HSE06+D3 gives alpha-O (C2/m) (-1% uniaxial strain along [010]) (remark: doubtful: two programs disagree under rVV10) a volume per atom of 19 Å^3/atom.